*CHCHCHCH + *O → *CHCHCHC + *OH on Mo(110) was studied in harmonic transition-state theory on optB88-vdW//rev-vdW-DF2 (remark: the same calculation in rev-vdW-DF2 missed its lab check on barriers), where its log10 k_fwd (s⁻¹ per site, unit coverages) at 200 °C equals 0.1, its log10 k_fwd (s⁻¹ per site, unit coverages) at 300 °C equals 2.3, its log10 k_fwd (s⁻¹ per site, unit coverages) at 400 °C equals 3.9 and its common logarithm of the rate constant of the back reaction in s⁻¹ per site, at 300 °C and unit coverages equals 9.0.
A C atom (bonded to 2 N, and to Si of the surface) of intact adsorbed 1,3-dimethylimidazol-2-ylidene on amorphous SiO2 with 4.1 Si-CH3 per nm² (coverage 0.69 per nm²) was studied in PBEsol ΔSCF on r²SCAN+rVV10 geometries (remark: its lab check passed, but had no case like this; one small patch, and a learned potential made the glass), where its C 1s XPS binding energy referred to the vacuum level of the surface before adsorption and calibrated to a single measured peak equals 291.45 eV.
the step Zn(C2H5)(ad) + H(ad) → C2H6(ad) + Zn(ad) on the Ir (111) facet was studied in optB88-vdW//rev-vdW-DF2 (remark: this method puts whole depositions too far uphill), where its surface reaction energy ΔE, each adsorbate in its own cell equals -0.09 eV.
Within HSE06 on r²SCAN geometries, an O atom (neighbours Ga at 1.86 Å (which has 4 O), Zn at 1.91 Å (4 O), Zn at 1.97 Å (4 O); 2.43 Å from the defect) at interstitial H (charge 0; as H on metal; nearest metals Zn at 1.8 Å, Zn at 2.7 Å, Ga at 3.0 Å, Ga at 3.3 Å and Ga at 3.3 Å) in amorphous InGaZnO4 (remark: a learned potential made the glass; this form is never the stable one in HSE06) is found to have a one-third of the trace of the ¹⁷O hyperfine tensor of -52.3 MHz, a principal ¹⁷O HFCC (smallest in magnitude) of -34.3 MHz, an oxygen-17 principal hyperfine parameter A of intermediate magnitude of -35.0 MHz and a largest-magnitude principal component of the oxygen-17 hyperfine interaction of -87.5 MHz.
Within HSE06 on r²SCAN geometries, a Zn atom (neighbours O at 1.91, 1.97, 1.97 and 2.07 Å; nearest metal Zn at 2.78 Å; 2.85 Å from the defect) at interstitial H (charge 0; as H on metal; nearest metals Zn at 1.7 Å, In at 2.0 Å, Zn at 2.8 Å, Zn at 2.9 Å and Zn at 3.0 Å) in amorphous oxide with a metal composition of In:Ga:Zn = 2:1:3 (remark: a learned potential made the glass; the structure isn't a minimum in HSE06; the isotropic part lacks core polarization; this form is never the stable one in HSE06) is found to have a contact hyperfine coupling to the Zn-67 nucleus of -5.6 MHz, a ⁶⁷Zn hyperfine principal value (smallest in magnitude) of -5.4 MHz, a ⁶⁷Zn hyperfine coupling Ayy (intermediate-magnitude principal value) of -5.4 MHz and a largest-magnitude principal component of the zinc-67 hyperfine interaction of -5.9 MHz.
A Ga atom (neighbours O at 1.84, 1.90 and 1.91 Å; nearest metal Zn at 2.74 Å; 1.82 Å from the defect) with the most spin in its sphere at an O vacancy (charge +1; the missing O was bonded to 2 Ga and 1 Zn; nearest metals Zn at 1.5 Å, Ga at 1.8 Å, Ga at 3.0 Å, Ga at 3.1 Å and Ga at 3.3 Å) in amorphous gallium zinc oxide with an atomic Ga:Zn ratio of 1:1 was studied in HSE06 on r²SCAN geometries (remark: a learned potential made the glass; this form is never the stable one in HSE06), where its site-projected s spin magnetisation (PAW sphere) equals 0.122 electrons, its p-projected spin density integrated over the atomic PAW sphere equals 0.105 electrons and its net spin of d character in the atom's projector augmented-wave sphere equals 0.006 electrons.
Within r²SCAN molecular dynamics, the recoil ejection of Cl from the surface of Si(111) surface capped with one H per outermost atom and then modified by adding HCl at an areal density of 2.6 nm⁻² (single trajectory, topmost Cl bonded to 1 surface Si atom and given 3.997 eV of kinetic energy along the outward normal, 1.15 nm² supercell, T = 0 K) is found to have a restoring force on Cl at 281.07 fs of 0.77 eV/Å.
the Σ77 (645)[11-2] symmetric tilt grain boundary in bcc W was studied in r²SCAN + Landauer transport (remark: this method missed its lab check; may not be converged), where its Sharvin-corrected specific resistance equals 1.37 fΩ m², its mean reflection coefficient for electrons equals 53.5 % and its Landauer conductance per unit cross-sectional area equals 0.3908 ×10¹⁵ S/m².